With r2SCAN with spin–orbit coupling, we obtain for L21 SnPd₂Y (r2SCAN-relaxed structure) (remark: the lattice has imaginary phonons at 295 K in one or more functionals) a mean Fermi velocity vF of 5.94 ×10⁵ m/s.
Calculations on YNiP (space group P63/mmc) (r2SCAN structure) with DFT-HSE06 yield a mean Fermi velocity vF of 5.32 ×10⁵ m/s.
With LAK, we obtain for Rh₃Te₈ (space group R3̄) (r2SCAN-relaxed structure) (remark: without dispersion, so weakly bound layers or chains may lie too far apart) a mean Fermi velocity vF of 4.42 ×10⁵ m/s.
With r2SCAN with spin–orbit coupling, we obtain for antiperovskite TlSc₃C (r2SCAN-relaxed structure) (remark: its Fermi surface is small, so slight doping could change this greatly) a mean Fermi velocity vF of 1.78 ×10⁵ m/s.
With DFT-HSE06, we obtain for LuB₁₂ (space group Fm3̄m) (r2SCAN-relaxed structure) a mean Fermi velocity vF of 12.3 ×10⁵ m/s.
With DFT-HSE06, we obtain for YPdZn (space group P-62m) (r2SCAN structure) a mean Fermi velocity vF of 4.93 ×10⁵ m/s.
With DFT-HSE06, we obtain for delafossite PdCoO₂ (r2SCAN-relaxed structure) a mean Fermi velocity vF of 10.4 ×10⁵ m/s.
With DFT-PBEsol, we obtain for LuNi4As2 (space group P42/mnm) (r2SCAN structure) a mean Fermi velocity vF of 2.95 ×10⁵ m/s.
Calculations on SrNi2P4 (space group Fddd) (r2SCAN structure, axes a < b < c) with r2SCAN with spin–orbit coupling yield a mean Fermi velocity vF of 4.14 ×10⁵ m/s.
Calculations on Al₇Cu₂Ca₃ (space group R3̄m) (r2SCAN-relaxed structure) with LAK yield a mean Fermi velocity vF of 7.30 ×10⁵ m/s.
Calculations on rock salt YP (space group Fm3̄m) (r2SCAN-relaxed structure) with r2SCAN with spin–orbit coupling yield a mean Fermi velocity vF of 5.97 ×10⁵ m/s.
Calculations on Ga₂Au (space group Fm3̄m) (r2SCAN-relaxed structure) with DFT-HSE06 yield a mean Fermi velocity vF of 14.1 ×10⁵ m/s.
Calculations on C15b Be₅Au (r2SCAN-relaxed structure) with LAK yield a mean Fermi velocity vF of 9.48 ×10⁵ m/s.
With DFT-r2SCAN, we obtain for YNiIn2 (space group Cmcm) (r2SCAN structure, axes a < c < b) a mean Fermi velocity vF of 5.46 ×10⁵ m/s.
With DFT-r2SCAN, we obtain for ZnNiLa (space group P6̄2m) (r2SCAN-relaxed structure) a mean Fermi velocity vF of 3.96 ×10⁵ m/s.
Calculations on LaRhSi (space group P213) (r2SCAN structure) with DFT-PBEsol yield a mean Fermi velocity vF of 3.49 ×10⁵ m/s.
Calculations on Lu2Cu2In (space group P4/mbm) (r2SCAN structure) with DFT-HSE06 yield a mean Fermi velocity vF of 5.75 ×10⁵ m/s.
With DFT-r2SCAN, we obtain for BaPdSi3 (space group I4mm) (r2SCAN structure) a mean Fermi velocity vF of 7.90 ×10⁵ m/s.
With DFT-HSE06, we obtain for Sn₂Al₂Ba₃ (space group Immm) (r²SCAN geometry, a < b < c setting) a mean Fermi velocity vF of 4.54 ×10⁵ m/s.
With r2SCAN with spin–orbit coupling, we obtain for antiperovskite TlCa₃N (r2SCAN-relaxed structure) a mean Fermi velocity vF of 4.04 ×10⁵ m/s.
Calculations on Mg2Ni3Si (space group R-3m) (r2SCAN structure) with DFT-HSE06 yield a mean Fermi velocity vF of 7.38 ×10⁵ m/s.
With DFT-r2SCAN, we obtain for Heusler ScCu2Ga (space group Fm-3m) (r2SCAN structure) a mean Fermi velocity vF of 6.88 ×10⁵ m/s.
With DFT-r2SCAN, we obtain for La₄Sb₃ (space group I4̄3d) (r2SCAN-relaxed structure) (remark: without dispersion, so weakly bound layers or chains may lie too far apart) a mean Fermi velocity vF of 2.21 ×10⁵ m/s.
Calculations on Al₂LaGe₂ (space group P3̄m1) (r2SCAN-relaxed structure) with LAK yield a mean Fermi velocity vF of 7.28 ×10⁵ m/s.